Relaxed structures from a DFT study of interstitial H in a stack of amorphous ZrO2 between TiN(001) electrodes with 5.2 more O per nm²

They can include metastable forms and reference structures, such as a clean host or a free molecule. Learned potentials proposed many of the starting structures, and made any amorphous part.

A periodic cell (HN65O116Ti65Zr52), relaxed in r2SCAN:
299
Lattice="10.79 0 0 0 10.79 0 -0.3467 -0.4592 28.3002" pbc="T T T"
Ti 5.041 5.862 0.023
Ti 2.501 7.526 0.046
Ti 6.696 8.281 0.031
N 10.405 0.418 0.09
N 7.937 2.072 0.109
N 1.294 2.945 0.132
N 5.456 3.749 0.148
N 2.933 5.46 0.109
N 7.111 6.23 0.142
N 0.456 7.154 0.097
N 8.773 8.724 0.131
N 6.26 10.384 0.108
N 3.778 1.268 0.217
N 9.612 4.559 0.153
N 4.59 7.894 0.238
Ti 4.194 9.935 0.164
N 2.137 9.531 0.255
N 10.017 2.498 2.139
N 3.355 3.351 2.143
N 8.36 0.01 2.15
Ti 10.44 0.403 2.161
N 1.701 0.849 2.18
Ti 3.741 1.287 2.233
N 5.865 1.679 2.173
Ti 7.969 2.093 2.174
Ti 1.275 2.899 2.203
Ti 5.458 3.758 2.207
N 7.525 4.158 2.193
Ti 9.606 4.584 2.186
N 0.868 5.013 2.152
Ti 2.916 5.407 2.224
N 5.023 5.827 2.175
Ti 7.131 6.236 2.234
N 9.184 6.657 2.163
Ti 0.431 7.111 2.195
N 2.521 7.489 2.179
N 6.699 8.314 2.18
Ti 8.803 8.739 2.182
N 0.045 9.155 2.224
N 4.197 9.98 2.233
Ti 6.302 10.392 2.235
Ti 4.61 7.889 2.256
Ti 2.073 9.585 2.259
N 8.02 2.034 4.226
N 5.357 3.809 4.249
Ti 8.357 0.004 4.313
N 10.43 0.43 4.299
N 3.787 1.267 4.346
Ti 5.878 1.693 4.323
Ti 10.027 2.502 4.301
N 1.29 2.927 4.324
Ti 3.343 3.349 4.321
N 9.587 4.582 4.313
Ti 0.875 5.008 4.323
N 2.941 5.422 4.321
Ti 5.021 5.846 4.31
N 7.11 6.232 4.337
Ti 9.181 6.665 4.304
N 0.455 7.076 4.328
Ti 2.516 7.493 4.336
Ti 6.7 8.323 4.29
N 8.766 8.73 4.316
Ti 4.206 9.972 4.306
N 6.275 10.403 4.327
Ti 1.698 0.847 4.367
Ti 7.513 4.136 4.354
N 4.611 7.906 4.353
Ti 0.043 9.148 4.37
N 2.121 9.57 4.368
H 6.69 2.92 5.357
N 8.339 0.025 6.435
Ti 10.428 0.451 6.426
Ti 7.926 2.104 6.394
N 10.004 2.511 6.437
Ti 1.283 2.927 6.424
Ti 5.449 3.744 6.404
Ti 2.942 5.429 6.422
Ti 8.721 8.713 6.435
N 1.712 0.849 6.494
Ti 3.796 1.24 6.471
N 5.815 1.616 6.538
N 3.367 3.342 6.476
N 7.565 4.233 6.537
Ti 9.603 4.593 6.457
N 0.879 5.004 6.479
N 5.034 5.824 6.456
Ti 7.131 6.254 6.453
N 9.173 6.667 6.462
Ti 0.411 7.064 6.454
N 2.532 7.494 6.491
Ti 4.658 7.922 6.467
N 6.692 8.314 6.464
N 0.047 9.15 6.482
Ti 2.173 9.568 6.463
N 4.198 9.969 6.465
Ti 6.23 10.379 6.452
N 10.39 0.456 8.449
N 3.802 1.27 8.515
N 7.95 2.085 8.481
N 5.422 3.764 8.477
N 9.613 4.556 8.461
N 2.959 5.433 8.51
N 7.114 6.205 8.533
N 0.409 7.068 8.542
N 4.621 7.872 8.456
N 8.762 8.778 8.459
N 6.262 10.411 8.47
N 1.276 2.922 8.595
Ti -0.022 9.15 8.63
N 2.169 9.578 8.638
Ti 8.329 0.067 8.669
Ti 1.717 0.848 8.673
Ti 3.389 3.362 8.719
Ti 7.554 4.108 8.653
Ti 0.848 5.033 8.748
Ti 2.566 7.479 8.699
Ti 5.801 1.725 8.774
Ti 10.004 2.499 8.836
Ti 5.023 5.799 8.753
Ti 9.078 6.694 9.04
Ti 6.739 8.305 9.07
Ti 4.419 9.905 9.118
O 8.126 0.091 10.484
O 1.518 0.848 10.506
O 7.625 3.893 10.515
O 2.677 7.675 10.546
O 7.835 7.678 10.473
O 5.629 8.978 10.454
O 0.009 9.281 10.466
O 5.895 1.931 10.602
O 3.292 3.268 10.579
O 0.95 4.88 10.58
O 5.149 5.872 10.572
O 10.023 2.523 10.662
O 9.305 5.883 10.671
O 3.866 10.504 10.855
Zr 2.009 9.624 11.143
Zr 1.342 2.879 11.307
Zr 7.881 1.985 11.642
Zr 7.276 5.672 11.552
Zr 9.121 9.452 11.864
Zr 3.887 6.695 12.115
Zr 4.62 2.77 12.25
Zr 10.596 5.732 12.253
Zr 5.412 9.912 12.338
O 10.132 7.725 12.444
O 9.227 0.565 12.546
O 7.283 9.069 12.536
O 6.202 4.065 12.617
O 2.574 1.966 12.699
O 3.74 8.659 12.725
O 6.149 1.019 12.864
O 3.672 4.699 12.915
O 1.786 6.697 12.862
O 6.013 6.716 12.851
O 1.068 9.952 12.869
O 0.857 4.058 12.985
O 8.684 5.28 13.056
O 8.347 2.609 13.541
O 4.005 0.014 13.943
O 9.235 9.298 14.141
Zr 2.036 0.642 14.185
Zr 0.386 8.274 14.156
O 4.692 2.795 14.279
Zr 2.086 5.245 14.343
O 3.941 6.632 14.278
Zr 5.349 5.004 14.431
Zr 7.371 8.028 14.43
O 5.787 9.189 14.432
O 0.093 6.146 14.472
Zr 9.101 0.871 14.556
O 0.253 1.472 14.634
Zr 8.365 4.213 14.938
O 7.08 6.066 15.03
Zr 3.825 8.72 14.959
Zr 5.397 1.061 15.121
O 1.94 9.448 15.144
O 7.33 0.766 15.719
O 6.62 3.767 15.796
O 2.415 1.509 15.98
O 9.249 2.605 16.001
O 1.036 4.203 16.01
O 2.119 6.679 15.953
O -0.182 8.113 16.064
O 4.277 4.915 16.257
O 9.732 0.032 16.449
O 9.148 5.395 16.478
O 7.349 8.22 16.542
O 4.511 10.295 16.464
Zr 0.529 2.333 16.619
O 4.59 7.73 16.584
Zr 0.237 6.145 16.698
O 4.821 1.993 16.82
Zr 3.392 6.35 17.548
Zr 8.383 1.044 17.624
Zr 5.466 3.695 17.645
Zr 0.043 9.444 17.602
Zr 8.037 6.589 17.748
O 1.092 0.437 17.8
Zr 5.67 9.043 17.787
Zr 3.277 0.981 17.895
O 9.955 7.425 18.241
O 9.952 2.239 18.431
O 1.422 5.923 18.41
O 6.93 -0.142 18.465
O 1.883 2.65 18.491
O 7.209 2.654 18.454
O 1.788 8.741 18.494
O 6.578 5.412 18.56
O 4.014 4.807 18.736
O 4.444 10.285 19.018
O 9.633 10.352 19.032
O 4.423 7.618 19.053
O 7.134 7.967 19.115
O 4.436 2.244 19.192
O 9.219 5.277 19.193
Zr 0.407 1.213 19.704
O 2.353 0.41 19.939
Zr 2.908 3.669 20.01
Zr 8.172 3.734 19.971
Zr 0.05 6.523 19.97
Zr 3.027 9.056 20.025
Zr 5.932 0.91 20.164
Zr 5.888 6.688 20.432
Zr 8.204 9.37 20.502
O 8.003 0.704 20.756
O 10.002 8.217 20.756
O 6.441 2.748 20.979
O 1.645 7.65 21.013
O 6.212 9.758 20.992
O 1.289 2.576 21.099
O 1.732 5.1 21.09
O 9.515 2.882 21.229
O 7.223 5.107 21.234
O 4.546 5.325 21.362
O 0.208 0.242 21.595
O 10.021 5.586 21.644
O 7.282 7.585 21.615
O 4.364 7.836 21.602
O 3.685 2.946 21.694
O 4.663 0.654 21.819
Zr 2.637 1.107 21.992
O 2.725 9.785 21.988
Zr 2.873 6.351 22.34
Zr 0.494 8.946 22.332
Zr 5.568 3.792 22.432
Zr 0.292 4.041 22.406
Zr 9.046 1.14 22.498
O 8.9 9.746 22.454
Zr 5.01 9.567 22.662
Zr 8.26 6.214 22.759
O 7.729 2.393 23.493
O 9.991 7.642 23.556
O 1.924 7.759 23.577
O 10.4 2.504 23.682
O 6.699 5.109 23.737
O 2.123 1.814 23.84
O 1.471 5.144 23.788
O 9.531 4.948 24.046
O 3.978 5.696 23.987
O 6.615 9.936 23.971
O 1.048 10.095 24.023
O 4.88 2.871 24.064
O 7.526 7.403 24.303
O 3.951 -0.212 24.369
O 9.428 0.293 24.425
O 4.653 8.229 24.397
Zr 8.603 9.186 24.485
Zr 8.629 3.324 24.935
Zr 5.705 6.531 24.926
Zr 0.464 1.058 24.971
Zr 2.452 9.028 25.065
Zr 3.794 1.751 25.16
Zr -0.249 6.431 25.278
Zr 2.722 5.168 25.578
Zr 5.647 9.802 25.783
O 9.962 8.276 26.022
O 1.99 7.098 26.208
O 2.014 1.142 26.327
O 9.821 2.18 26.296
O 7.229 3.637 26.349
O 0.694 4.776 26.32
O 7.755 10.08 26.328
O 5.33 1.012 26.408
O 3.167 3.353 26.358
O 4.62 5.611 26.442
O 8.964 5.906 26.408
O 6.178 7.881 26.492
O 0.847 9.938 26.52
O 3.76 9.411 26.616
Ti -0.238 8.807 27.765
Ti 1.442 0.325 27.966
Ti 7.163 3.693 28.11
Ti 7.981 10.314 28.125
Ti 9.695 2.067 28.16
Ti 0.529 4.547 28.164
Ti 8.829 6.205 28.178
Ti 5.492 1.236 28.274
Ti 2.974 2.898 28.257

A periodic cell (HN65O116Ti65Zr52), relaxed in r2SCAN:
299
Lattice="10.79 0 0 0 10.79 0 -0.3467 -0.4592 28.3002" pbc="T T T"
Ti 5.043 5.853 0.023
Ti 2.489 7.527 0.035
Ti 6.69 8.28 0.025
N 10.396 0.421 0.093
N 7.927 2.077 0.113
N 1.286 2.949 0.138
N 5.449 3.75 0.148
N 2.923 5.459 0.118
N 7.097 6.234 0.132
N 0.455 7.155 0.095
N 8.766 8.732 0.126
N 6.254 10.383 0.107
N 3.765 1.269 0.216
N 9.607 4.558 0.15
N 4.583 7.895 0.241
Ti 4.188 9.941 0.162
N 2.13 9.533 0.256
N 8.348 0.02 2.149
N 10.005 2.498 2.143
N 3.351 3.349 2.148
N 9.174 6.662 2.147
Ti 10.419 0.422 2.165
N 1.692 0.853 2.187
Ti 3.74 1.288 2.231
N 5.851 1.675 2.162
Ti 7.95 2.089 2.189
Ti 1.263 2.91 2.21
Ti 5.459 3.759 2.219
N 7.517 4.16 2.18
Ti 9.588 4.569 2.195
N 0.862 5.012 2.164
Ti 2.922 5.409 2.224
N 5.012 5.82 2.175
Ti 7.1 6.231 2.226
Ti 0.444 7.101 2.197
N 2.513 7.489 2.179
N 6.686 8.318 2.177
Ti 8.807 8.765 2.177
N 0.037 9.16 2.224
N 4.187 9.98 2.231
Ti 6.303 10.396 2.228
Ti 4.583 7.875 2.254
Ti 2.049 9.578 2.255
Ti 9.126 6.692 4.203
Ti 8.333 0.002 4.303
N 10.42 0.429 4.303
N 3.773 1.264 4.339
Ti 5.839 1.678 4.297
N 7.93 2.085 4.297
Ti 10.019 2.503 4.289
N 1.281 2.927 4.325
Ti 3.34 3.329 4.32
N 5.435 3.75 4.313
Ti 7.535 4.163 4.33
N 9.578 4.587 4.324
Ti 0.842 5.013 4.343
N 2.936 5.414 4.323
Ti 5.037 5.823 4.302
N 7.093 6.239 4.329
N 0.44 7.085 4.34
Ti 2.514 7.498 4.326
N 4.614 7.902 4.343
Ti 6.694 8.317 4.288
N 8.753 8.738 4.304
Ti 4.204 9.991 4.301
N 6.269 10.392 4.32
Ti 1.712 0.844 4.364
Ti 0.033 9.143 4.371
N 2.119 9.569 4.362
H 9.811 6.207 5.948
N 8.332 0.013 6.445
Ti 10.418 0.461 6.43
Ti 3.804 1.244 6.45
Ti 7.91 2.046 6.397
Ti 1.302 2.923 6.426
Ti 5.437 3.741 6.402
Ti 2.969 5.413 6.425
Ti 7.043 6.24 6.433
Ti 8.724 8.782 6.429
Ti 6.24 10.368 6.436
N 1.719 0.849 6.494
N 5.85 1.672 6.453
N 10.008 2.468 6.456
N 3.362 3.334 6.479
N 7.509 4.142 6.461
Ti 9.579 4.382 6.466
N 0.868 5 6.487
N 5.023 5.817 6.46
N 9.106 6.701 6.527
Ti 0.603 7.134 6.488
N 2.561 7.502 6.503
Ti 4.617 7.916 6.456
N 6.69 8.308 6.458
N 0.057 9.152 6.488
Ti 2.173 9.585 6.462
N 4.204 9.979 6.457
N 9.593 4.526 8.447
N 10.39 0.447 8.457
N 3.814 1.266 8.509
N 7.939 2.069 8.489
N 5.424 3.749 8.481
N 2.964 5.425 8.512
N 7.103 6.173 8.496
N 0.429 7.069 8.532
N 4.63 7.87 8.459
N 8.76 8.774 8.459
N 6.26 10.422 8.457
N 1.276 2.912 8.598
Ti 7.541 4.088 8.645
Ti -0.02 9.15 8.635
N 2.186 9.58 8.649
Ti 8.318 0.053 8.687
Ti 1.732 0.846 8.675
Ti 3.392 3.349 8.722
Ti 0.852 5.025 8.727
Ti 2.593 7.483 8.725
Ti 5.806 1.723 8.787
Ti 5.026 5.785 8.757
Ti 10.004 2.478 8.856
Ti 9.062 6.681 9.017
Ti 6.718 8.296 9.047
Ti 4.416 9.92 9.116
O 7.787 7.622 10.44
O 5.638 8.992 10.444
O 8.127 0.088 10.501
O 1.522 0.848 10.509
O 7.624 3.893 10.505
O 0.016 9.274 10.473
O 5.891 1.923 10.605
O 3.295 3.262 10.582
O 0.952 4.876 10.571
O 5.149 5.863 10.57
O 2.682 7.675 10.562
O 10.024 2.523 10.676
O 9.324 5.892 10.651
O 3.873 10.51 10.862
Zr 2.016 9.632 11.148
Zr 1.346 2.882 11.309
Zr 7.285 5.673 11.545
Zr 7.877 1.993 11.659
Zr 9.15 9.476 11.885
Zr 3.898 6.691 12.121
Zr 10.606 5.736 12.243
Zr 4.619 2.766 12.255
Zr 5.433 9.907 12.332
O 10.127 7.724 12.46
O 7.309 9.051 12.523
O 9.244 0.584 12.555
O 6.208 4.053 12.61
O 2.576 1.967 12.706
O 3.761 8.659 12.725
O 6.012 6.705 12.842
O 6.172 1.013 12.865
O 3.678 4.694 12.919
O 1.791 6.701 12.871
O 1.067 9.952 12.871
O 0.863 4.062 12.983
O 8.697 5.27 13.038
O 8.348 2.614 13.553
O 4.02 0.017 13.938
O 9.249 9.316 14.15
Zr 2.047 0.64 14.192
Zr 0.404 8.265 14.161
O 4.704 2.791 14.282
Zr 2.091 5.241 14.349
O 3.951 6.63 14.28
Zr 5.361 5.001 14.43
Zr 7.396 8.033 14.433
O 5.809 9.19 14.423
O 0.096 6.141 14.477
Zr 9.113 0.878 14.569
O 0.266 1.473 14.641
Zr 8.38 4.221 14.938
O 7.099 6.067 15.008
Zr 3.846 8.721 14.955
Zr 5.41 1.056 15.124
O 1.96 9.443 15.137
O 7.341 0.768 15.728
O 6.632 3.777 15.797
O 2.426 1.507 15.986
O 9.261 2.612 16.004
O 1.046 4.202 16.014
O 2.125 6.679 15.953
O -0.172 8.116 16.067
O 4.285 4.915 16.254
O 9.743 0.038 16.457
O 9.154 5.4 16.485
O 7.362 8.216 16.543
O 4.528 10.29 16.458
Zr 0.537 2.332 16.627
O 4.603 7.727 16.584
Zr 0.244 6.146 16.703
O 4.834 1.99 16.823
Zr 3.4 6.35 17.547
Zr 8.389 1.043 17.634
Zr 5.474 3.696 17.645
Zr 0.048 9.445 17.61
O 1.1 0.437 17.806
Zr 8.048 6.589 17.762
Zr 5.676 9.041 17.791
Zr 3.283 0.985 17.901
O 9.964 7.426 18.245
O 9.961 2.239 18.435
O 1.43 5.925 18.411
O 6.936 -0.146 18.47
O 1.891 2.65 18.495
O 7.216 2.654 18.456
O 1.794 8.744 18.496
O 6.585 5.409 18.566
O 4.02 4.806 18.733
O 4.447 10.286 19.015
O 9.636 10.352 19.038
O 4.426 7.619 19.053
O 7.137 7.965 19.119
O 4.442 2.245 19.195
O 9.225 5.279 19.198
Zr 0.413 1.213 19.712
O 2.359 0.41 19.946
Zr 2.916 3.672 20.014
Zr 8.172 3.735 19.976
Zr 0.057 6.52 19.976
Zr 3.032 9.056 20.028
Zr 5.934 0.911 20.168
Zr 5.889 6.688 20.436
Zr 8.203 9.369 20.506
O 8.002 0.703 20.76
O 10 8.212 20.761
O 6.444 2.75 20.98
O 1.647 7.655 21.015
O 6.209 9.755 20.991
O 1.294 2.576 21.104
O 1.731 5.103 21.085
O 9.517 2.879 21.229
O 7.225 5.108 21.238
O 4.546 5.32 21.359
O 0.209 0.239 21.597
O 7.281 7.586 21.619
O 4.366 7.831 21.604
O 3.688 2.947 21.698
O 10.023 5.584 21.65
O 4.671 0.659 21.825
Zr 2.644 1.107 21.998
O 2.738 9.785 21.994
Zr 2.873 6.35 22.34
Zr 0.489 8.943 22.337
Zr 5.571 3.79 22.438
Zr 0.295 4.038 22.409
Zr 9.044 1.142 22.501
O 8.899 9.747 22.456
Zr 5.008 9.567 22.663
Zr 8.261 6.215 22.764
O 7.727 2.395 23.494
O 9.986 7.644 23.562
O 1.921 7.755 23.577
O 10.398 2.504 23.684
O 6.695 5.113 23.738
O 2.121 1.813 23.843
O 1.479 5.133 23.783
O 3.978 5.699 23.986
O 6.612 9.938 23.973
O 1.047 10.094 24.025
O 4.877 2.873 24.068
O 9.528 4.95 24.054
O 7.522 7.405 24.306
O 3.949 -0.207 24.373
O 9.425 0.295 24.426
O 4.645 8.232 24.398
Zr 8.597 9.19 24.488
Zr 8.626 3.323 24.942
Zr 5.701 6.533 24.927
Zr 0.461 1.058 24.974
Zr 2.453 9.027 25.06
Zr 3.791 1.756 25.168
Zr -0.267 6.434 25.294
Zr 2.718 5.168 25.575
Zr 5.642 9.812 25.785
O 9.953 8.285 26.025
O 1.987 7.099 26.212
O 2.006 1.153 26.334
O 9.818 2.179 26.3
O 7.225 3.64 26.349
O 0.689 4.777 26.32
O 7.748 10.089 26.328
O 5.321 1.014 26.413
O 3.161 3.359 26.361
O 4.612 5.615 26.442
O 8.957 5.912 26.417
O 6.171 7.887 26.49
O 0.841 9.946 26.522
O 3.753 9.411 26.617
Ti -0.248 8.813 27.767
Ti 1.434 0.33 27.969
Ti 7.159 3.693 28.113
Ti 7.97 10.319 28.126
Ti 9.684 2.073 28.168
Ti 0.516 4.547 28.162
Ti 8.822 6.207 28.2
Ti 5.486 1.251 28.287
Ti 2.964 2.894 28.26

A periodic cell (HN65O116Ti65Zr52), relaxed in r2SCAN:
299
Lattice="10.79 0 0 0 10.79 0 -0.3467 -0.4592 28.3002" pbc="T T T"
Ti 5.043 5.849 0.029
Ti 2.516 7.523 0.036
Ti 6.688 8.278 0.027
N 10.402 0.413 0.099
N 7.934 2.073 0.113
N 1.295 2.939 0.137
N 2.937 5.454 0.111
N 7.114 6.23 0.146
N 0.456 7.147 0.099
N 8.766 8.721 0.133
N 6.26 10.38 0.106
N 3.772 1.264 0.219
N 5.457 3.746 0.152
N 9.613 4.561 0.154
N 4.589 7.89 0.236
Ti 4.191 9.937 0.166
N 2.132 9.527 0.259
N 10.012 2.495 2.146
N 8.351 0.018 2.154
Ti 10.43 0.409 2.166
N 1.696 0.846 2.188
Ti 3.742 1.285 2.235
N 5.859 1.675 2.165
Ti 7.96 2.1 2.196
Ti 1.272 2.889 2.208
N 3.358 3.345 2.15
Ti 5.467 3.748 2.224
N 7.527 4.159 2.182
Ti 9.6 4.578 2.192
N 0.875 5.003 2.151
Ti 2.935 5.398 2.225
N 5.03 5.817 2.18
Ti 7.124 6.223 2.235
N 9.186 6.658 2.179
Ti 0.442 7.104 2.175
N 2.524 7.483 2.174
N 6.693 8.313 2.179
Ti 8.803 8.748 2.169
N 0.041 9.153 2.246
N 4.19 9.977 2.234
Ti 6.288 10.401 2.233
Ti 4.603 7.877 2.257
Ti 2.072 9.583 2.261
N 8.682 8.778 4.239
Ti 8.344 0.026 4.314
N 10.425 0.423 4.311
N 3.778 1.259 4.344
Ti 5.859 1.673 4.303
N 7.932 2.089 4.305
Ti 10.009 2.506 4.307
N 1.291 2.922 4.326
Ti 3.362 3.342 4.324
N 5.444 3.753 4.32
Ti 7.532 4.152 4.335
N 9.593 4.59 4.315
Ti 0.875 4.99 4.32
N 2.949 5.408 4.324
Ti 5.024 5.832 4.312
N 7.114 6.239 4.338
Ti 9.195 6.666 4.321
N 0.531 7.021 4.251
Ti 2.534 7.483 4.334
Ti 6.684 8.325 4.288
Ti 4.21 9.971 4.305
N 6.273 10.396 4.324
Ti 1.695 0.85 4.374
N 4.615 7.9 4.355
Ti 0.018 9.124 4.398
N 2.112 9.564 4.374
H 9.993 7.905 5.396
N 8.346 0.015 6.441
Ti 10.429 0.448 6.449
Ti 7.94 2.091 6.4
N 10.008 2.504 6.445
Ti 1.282 2.916 6.428
Ti 5.429 3.746 6.409
Ti 2.946 5.43 6.424
Ti 8.741 8.703 6.439
Ti 6.234 10.381 6.436
N 1.719 0.854 6.502
Ti 3.799 1.246 6.46
N 5.861 1.682 6.455
N 3.358 3.34 6.482
N 7.51 4.151 6.466
Ti 9.594 4.582 6.458
N 0.872 5.001 6.472
N 5.025 5.82 6.461
Ti 7.126 6.24 6.455
Ti 0.389 7.074 6.456
N 2.529 7.492 6.491
Ti 4.654 7.917 6.466
N 6.696 8.308 6.463
Ti 2.18 9.575 6.475
N 4.207 9.974 6.464
N 9.122 6.593 6.575
N 0.109 9.221 6.561
N 10.39 0.462 8.466
N 3.814 1.272 8.507
N 7.94 2.079 8.488
N 5.421 3.754 8.482
N 9.596 4.535 8.461
N 2.952 5.428 8.509
N 7.093 6.171 8.524
N 0.419 7.065 8.539
N 4.624 7.871 8.455
N 8.755 8.774 8.461
N 6.26 10.427 8.457
N 1.274 2.921 8.6
Ti -0.018 9.147 8.638
Ti 8.325 0.062 8.677
Ti 1.721 0.851 8.683
Ti 3.386 3.359 8.718
Ti 7.542 4.091 8.654
Ti 0.845 5.034 8.75
Ti 2.566 7.477 8.7
N 2.187 9.584 8.655
Ti 5.811 1.725 8.784
Ti 10.001 2.499 8.844
Ti 5.019 5.793 8.753
Ti 9.05 6.683 9.014
Ti 6.718 8.306 9.051
Ti 4.409 9.919 9.113
O 7.792 7.639 10.447
O 5.633 8.994 10.443
O 8.127 0.092 10.493
O 1.521 0.85 10.514
O 7.62 3.891 10.51
O 2.678 7.67 10.548
O 0.017 9.277 10.482
O 5.893 1.924 10.601
O 3.291 3.264 10.58
O 0.952 4.882 10.579
O 5.138 5.866 10.57
O 10.021 2.529 10.671
O 9.312 5.89 10.658
O 3.87 10.512 10.857
Zr 2.018 9.621 11.149
Zr 1.341 2.881 11.311
Zr 7.277 5.679 11.54
Zr 7.883 1.992 11.65
Zr 9.144 9.477 11.877
Zr 3.887 6.695 12.114
Zr 10.59 5.737 12.246
Zr 4.618 2.771 12.252
Zr 5.425 9.912 12.331
O 10.112 7.726 12.465
O 7.3 9.063 12.524
O 9.243 0.585 12.551
O 6.197 4.063 12.61
O 2.571 1.971 12.707
O 3.746 8.664 12.718
O 6.007 6.715 12.839
O 6.16 1.018 12.864
O 3.668 4.699 12.917
O 1.779 6.707 12.868
O 1.067 9.95 12.873
O 0.853 4.064 12.985
O 8.684 5.272 13.042
O 8.342 2.613 13.549
O 4.012 0.017 13.94
O 9.241 9.322 14.149
Zr 2.04 0.641 14.189
Zr 0.393 8.271 14.161
O 4.697 2.796 14.28
Zr 2.082 5.245 14.343
O 3.942 6.636 14.276
Zr 5.352 5.008 14.427
Zr 7.386 8.034 14.426
O 5.798 9.189 14.422
O 0.088 6.143 14.478
Zr 9.106 0.878 14.565
O 0.259 1.476 14.639
Zr 8.37 4.221 14.935
O 7.088 6.071 15.009
Zr 3.835 8.723 14.954
Zr 5.402 1.063 15.121
O 1.95 9.447 15.144
O 7.334 0.77 15.725
O 6.625 3.779 15.796
O 2.42 1.508 15.984
O 9.254 2.612 16.004
O 1.038 4.204 16.014
O 2.119 6.678 15.954
O -0.179 8.116 16.067
O 4.283 4.921 16.256
O 9.738 0.041 16.456
O 9.146 5.402 16.482
O 7.353 8.219 16.541
O 4.523 10.296 16.459
Zr 0.532 2.334 16.623
O 4.592 7.733 16.584
Zr 0.237 6.145 16.702
O 4.827 1.996 16.821
Zr 3.394 6.352 17.547
Zr 8.384 1.048 17.63
Zr 5.47 3.701 17.644
Zr 0.045 9.447 17.607
O 1.096 0.438 17.805
Zr 8.041 6.594 17.757
Zr 5.672 9.045 17.787
Zr 3.281 0.986 17.899
O 9.959 7.428 18.245
O 9.956 2.241 18.437
O 1.424 5.925 18.412
O 6.932 -0.14 18.47
O 1.887 2.651 18.494
O 7.212 2.66 18.457
O 1.789 8.743 18.499
O 6.579 5.416 18.565
O 4.015 4.808 18.734
O 4.445 10.287 19.017
O 9.635 10.354 19.037
O 4.424 7.621 19.053
O 7.135 7.971 19.118
O 4.44 2.247 19.195
O 9.221 5.28 19.197
Zr 0.41 1.214 19.709
O 2.356 0.412 19.944
Zr 2.911 3.672 20.013
Zr 8.172 3.737 19.976
Zr 0.054 6.526 19.974
Zr 3.03 9.059 20.028
Zr 5.933 0.913 20.169
Zr 5.888 6.691 20.434
Zr 8.205 9.373 20.506
O 8.005 0.707 20.76
O 10.003 8.22 20.759
O 6.442 2.749 20.985
O 1.647 7.653 21.017
O 6.212 9.76 20.995
O 1.29 2.578 21.102
O 1.732 5.102 21.095
O 9.514 2.886 21.236
O 7.222 5.11 21.237
O 4.545 5.326 21.361
O 0.209 0.243 21.598
O 10.022 5.588 21.646
O 7.282 7.587 21.617
O 4.365 7.837 21.604
O 3.686 2.948 21.697
O 4.664 0.655 21.823
Zr 2.638 1.109 21.998
O 2.726 9.786 21.992
Zr 2.873 6.353 22.343
Zr 0.495 8.949 22.335
Zr 5.567 3.794 22.437
Zr 0.291 4.042 22.41
Zr 9.045 1.143 22.504
O 8.899 9.748 22.457
Zr 5.012 9.568 22.666
Zr 8.26 6.215 22.762
O 7.731 2.392 23.503
O 9.99 7.642 23.556
O 1.92 7.758 23.582
O 10.402 2.504 23.686
O 6.698 5.111 23.738
O 2.125 1.816 23.845
O 1.468 5.148 23.794
O 9.532 4.948 24.047
O 3.977 5.692 23.988
O 6.615 9.936 23.976
O 1.049 10.097 24.027
O 4.88 2.872 24.067
O 7.525 7.403 24.306
O 3.952 -0.212 24.372
O 9.43 0.292 24.428
O 4.649 8.228 24.399
Zr 8.602 9.186 24.489
Zr 8.631 3.325 24.946
Zr 5.704 6.53 24.928
Zr 0.464 1.06 24.976
Zr 2.456 9.031 25.064
Zr 3.798 1.751 25.168
Zr -0.238 6.431 25.271
Zr 2.727 5.161 25.583
Zr 5.646 9.807 25.789
O 9.965 8.27 26.023
O 1.993 7.094 26.212
O 2.015 1.135 26.329
O 9.822 2.177 26.303
O 0.696 4.773 26.322
O 7.757 10.08 26.331
O 5.328 1.009 26.413
O 3.166 3.348 26.364
O 7.231 3.64 26.354
O 4.624 5.607 26.444
O 8.967 5.904 26.401
O 6.178 7.88 26.492
O 0.84 9.939 26.525
O 3.758 9.408 26.619
Ti -0.236 8.808 27.764
Ti 1.441 0.328 27.97
Ti 7.161 3.684 28.119
Ti 7.973 10.32 28.128
Ti 9.687 2.065 28.172
Ti 0.533 4.537 28.164
Ti 8.825 6.194 28.165
Ti 5.496 1.238 28.291
Ti 2.981 2.893 28.269
